First-principles data

an O vacancy with added 2 H near the interface of amorphous SiO2 on amorphous InGaZnO4, 3.3 Å into the amorphous InGaZnO4 from interface 1 / HISS (remark: one site in one model; shallow levels aren't counted; the passivant doesn't stay bonded at the defect; includes a wider rearrangement of the stack) / stable charge with the Fermi level at the VBM of amorphous InGaZnO4 4 e / stable charge with the Fermi level at the CBM of amorphous InGaZnO4 2 e